Formula, Symmetry, Case, Functional, Result
Ta3WMo2, P4/mmm, "(110) face, film thickness 9.0 Å", vdW-DF, density of states within about 0.2 eV of the Fermi energy 0.860 states/eV per atom
Pd2AuSi4, R-3m, -, HSE, density of states within about 0.2 eV of the Fermi energy 0.248 states/eV per atom
TiVO4, Pmma, "(110) face, film thickness 4.0 Å", GGA-PBEsol, density of states within about 0.2 eV of the Fermi energy 0.301 states/eV per atom; spin polarization near EF 63.58 %; largest atomic spin magnetic moment 0.734 Bohr magnetons
Sc2PBi, R-3m, "(11-20) face, film thickness 9.5 Å", r²SCAN, density of states within about 0.2 eV of the Fermi energy 0.465 states/eV per atom